First-principles data

## NdTe₂ in P4/nmm, tetragonal
DFT (PBEsol) results
net moment: 1.07 μB/atom

## ScMnSi in P4/nmm, (001) surface, 13.3 Å film
mBEEF results
net moment: 0.73 μB/atom

## MnSnNi6 in Fm-3m
DFT (PBEsol) results
net moment: 0.59 μB/atom

## ilmenite NiO₃Ti (112̄0) in R3̄, rhombohedral, t_film = 10.0 Å
HISS results
remark: not the ground state
net moment: 0.40 μB/atom

## BaCu₂EuGa₄ in Amm2, orthorhombic
DFT (PBEsol) results
net moment: 0.87 μB/atom

## Co3Zn in P-6m2, (11-20) surface, 6.3 Å film
r2SCAN+rVV10 results
net moment: 1.34 μB/atom

## Co2Ni3Al2 in C2/m
WC results
net moment: 0.44 μB/atom

## V3Cr3Pd2 in R32
PBEsol+SOC results
net moment: 0.27 μB/atom

## CuFe₂Rh₃ (101̄0) in P3̄m1, trigonal, t_film = 10.8 Å
DFT (r2SCAN) results
net moment: 1.61 μB/atom

## FeGaHfRu (110) in F4̄3m, cubic, t_film = 8.6 Å
DFT (PBEsol) results
net moment: 0.29 μB/atom

## V3PO7 in R3m, (11-20) surface, 12.0 Å film
r2SCAN+D3(BJ)-ATM results
net moment: 0.55 μB/atom

## CoFe₃NiPt in Amm2, orthorhombic
GAM results
net moment: 1.89 μB/atom

## V2Co2Zn in P4/mbm, (100) surface, 10.1 Å film
DFT-LDA results
net moment: 0.21 μB/atom

## AgAuMn (100) in I4mm, tetragonal, t_film = 6.6 Å
hybrid DFT (HSE06) results
net moment: 1.56 μB/atom

## Mn₃Nb₂Si in P6₃/mmc, hexagonal
hybrid DFT (HSE06) results
net moment: 1.45 μB/atom

## MnO₆Sb₂ (112̄0) in P3̄1m, trigonal, t_film = 7.8 Å
DFT (PBEsol) results
net moment: 0.52 μB/atom